Simulation summary

| crystal | symmetry | case | method | remark | result | experiment |
|---|---|---|---|---|---|---|
| Cs3K2AuSb2 | R-3m | - | WC | - | computed band gap 0.97 eV | - |
| TaAu5 | C2/m | - | EAM (force field) | doubtful: it relaxed to a cell whose proportions differ from the given one's by over 8% | bulk modulus 147 GPa | - |
| Hg3STe2 | P63mc | - | Stillinger-Weber (force field) | - | elastic constant C44 14.79 GPa; Poisson's ratio (Hill average) 0.351; longitudinal speed of sound in a polycrystal 2.951 km/s; transverse speed of sound in a polycrystal 1.413 km/s; elastic Debye temperature 151.4 K | - |
| Ba2CaB2Se6 | C2/m | - | DFT (PBEsol) | doubtful | electron effective mass 0.84 electron masses | - |
| K2SrSnTe4 | I-42m | -0.75% uniaxial strain along [100] | DFT (r2SCAN) | doubtful | mean electronic relative permittivity 5.967; long-wavelength refractive index (mean over directions) 2.443 | - |
| corundum-type vanadium(III) oxide | - | -3.6% biaxial strain in (10-10), no Poisson relaxation | OFR2 | - | density of states within about 0.2 eV of the Fermi level 0.617 states/eV per atom; spin polarisation near the Fermi level 32.48 %; largest spin moment on one atom 1.267 μB | unstrained V2O3 (R-3c): ordered moment 1.2 μB (for V) |
| tin dioxide | P21/c | - | hybrid DFT (HSE06) | - | computed smallest direct gap 2.751 eV | SnO2 (rutile, P42/mnm): band gap 3.7 eV |
| Sr2AuN | R-3m | - | MACE-MPA-0 (machine-learned potential) | - | formation energy -0.64 eV per atom | - |
| Hf3ZrN2S2 | P3m1 | - | LAK | doubtful: it includes the strain energy of another functional's geometry | formation energy -1.59 eV per atom | - |
| Ga3AsBi2 | Cmc21 | - | DFT (PBEsol) | - | density of states within about 0.4 eV of the Fermi level 0.107 states/eV per atom; shear modulus (Hill average) 26.15 GPa; Young's modulus (Hill average) 66.54 GPa; Poisson's ratio (Hill average) 0.272; longitudinal speed of sound in a polycrystal 3.492 km/s; transverse speed of sound in a polycrystal 1.954 km/s | - |
| MgTiN2 | R-3m | - | B3PW91 | - | volume 9.7 Å³ per atom | - |
| ZrVGa | P4/nmm | - | DFT (PBEsol) | without LO-TO splitting | highest zone-center phonon 273 cm⁻¹ | - |
| Cs2ZnTiTe4 | I-42m | - | DFT (PBEsol) | - | bulk modulus 19 GPa | - |
| calcium scandate | P21/m | - | hybrid DFT (HSE06) | - | computed band gap 5.67 eV | - |
| InGa2Al2P5 | Imm2 | - | MGGAC | doubtful | electron effective mass 0.39 electron masses | - |
| Au9CdIn2 | P-3m1 | - | MACE-MPA-0 (machine-learned potential) | - | formation energy -0.11 eV per atom | - |
| cubic cadmium sulphide | F-43m | -0.5% axial strain in the [001] direction | r²SCAN50 | - | computed smallest direct gap 4.579 eV | unstrained CdS (sphalerite, F-43m): band gap 2.42 eV (298 K) |
| In2AlSb3 | P3m1 | - | PET-OMAD-S (machine-learned potential) | - | mean lattice thermal conductivity at 300 K 9.656 W/(m K); lattice thermal conductivity across the c axis at 300 K 10.47 W/(m K); lattice thermal conductivity along the c axis at 300 K 8.028 W/(m K); mean lattice thermal conductivity at 300 K with a single isotope of each element 9.723 W/(m K) | - |
| Ba4HfSnO8 | Cmmm | - | DFT (r2SCAN) | - | density 7.006 g/cm³; mean distance to the nearest neighbour 2.240 Å; lattice constant a 5.866 Å; lattice constant b 13.43 Å; lattice constant c 5.865 Å; mean distance from Sn to its 6 nearest neighbours 2.082 Å | - |
| ordered Ta0.25Nb0.75Se2 | R-3m | - | rVV10 | - | density of states within about 0.4 eV of the Fermi level 0.565 states/eV per atom; shear modulus (Hill average) 18.87 GPa; Young's modulus (Hill average) 48.99 GPa; elastic constant C11 112.4 GPa; elastic constant C12 23.32 GPa; elastic constant C13 15.29 GPa | - |
| chalcostibite copper antimony disulfide | - | -2.4% axial strain in the [010] direction | hybrid DFT (HSE06) | - | lowest optical phonon at the zone centre (negative if imaginary) 34.83 cm⁻¹ | - |
| YRu2In2C | P4/mmm | - | SevenNet-0 (machine-learned potential) | - | shear modulus (Hill average) 34.08 GPa; Young's modulus (Hill average) 93.08 GPa; elastic constant C11 215.9 GPa; elastic constant C12 119.0 GPa; elastic constant C13 91.57 GPa; elastic constant C33 106.2 GPa | - |
| Fr2Rb2Cu3AgTe4 | Cm | - | HSEsol | - | hole mass (harmonic mean over directions) 0.234 m_e; energy of mixing from FrRbAg2Te2 and FrRbCu2Te2 in the P-3m1 structure 8.350 meV/atom | - |
| silver metaborate | C2/m | - | DFT (r2SCAN) | - | volume 12.3 Å³ per atom | - |
| Ag3SbTe4 | I-42m | - | DFT (PBEsol) | - | formation energy 0.03 eV per atom | - |
| CsTlHfF6 | P312 | - | PET-MAD-S 1.6 (machine-learned potential) | - | elastic constant C44 8.32 GPa; Poisson's ratio (Hill average) 0.337; longitudinal speed of sound in a polycrystal 2.161 km/s; transverse speed of sound in a polycrystal 1.071 km/s; elastic Debye temperature 125.2 K | - |
| KF3 | R-3m | - | DFT (r2SCAN) | - | volume 14.4 Å³ per atom | - |
| CaCoMnGe2 | I-4m2 | +1.5% biaxial strain in (001), no Poisson relaxation | DFT (r2SCAN) | without LO-TO splitting | highest zone-center phonon 256 cm⁻¹ | - |
| W2Al | I4/mmm | - | rev-vdW-DF2 | - | density of states within about 0.2 eV of the Fermi level 0.727 states/eV per atom; mean Fermi velocity 3.787 10⁵ m/s | - |
| BaSrSn2N4 | I-4 | - | DFT (PBEsol) | - | hole mass (harmonic mean over directions) 0.956 m_e; shear modulus (Hill average) 30.25 GPa; Young's modulus (Hill average) 81.38 GPa; highest zone-centre vibration of the computed cell 652.2 cm⁻¹; Poisson's ratio (Hill average) 0.345; longitudinal speed of sound in a polycrystal 4.558 km/s | - |
| Sn5Se6 | C2/m | - | DFT (PBEsol) | - | bulk modulus 44 GPa | - |
| CaInP | P3m1 | - | BLYP+D3 | - | formation energy -0.90 eV per atom | - |